## trigonal S3SeZn4 [P3m1]
DFT (PBEsol) results
shear modulus (Hill average): 32.36 GPa
Young's modulus (Hill average): 84.80 GPa
elastic constant C11: 119.9 GPa
elastic constant C12: 56.25 GPa
elastic constant C13: 43.86 GPa

## Cd2HgF6 [P-3m1]
SevenNet-l3i5 (machine-learned potential) results
volume: 14.2 Å³ per atom

## hexagonal S2W [P63/mmc]
LDA+SOC results
calculated band gap: 0.76 eV
expt.: band gap 1.35 eV (2H, single crystal, 300 K, indirect, optical absorption)

## MoReS3Se [P3m1]
DFT (PBE) results
density of states within about 0.2 eV of the Fermi level: 0.408 states/eV per atom